First-principles data

At the ωB97X-D3(BJ) level, NbCl5 + GeH4 → NbHCl4 + GeH3Cl (gas-phase ligand exchange) shows a d(Nb–H) of the new bond in the first product of 1.70 Å, a Nb-H Mayer BO (bond formed, product 1) of 0.95, a net atomic charge of Nb in the first product by Hirshfeld partitioning of 0.70 e, a new Ge–Cl bond length in the second product of 2.15 Å, a MBO of the newly formed Ge–Cl bond in product 2 of 1.01 and a q(Ge) (Hirshfeld, second product) of 0.33 e.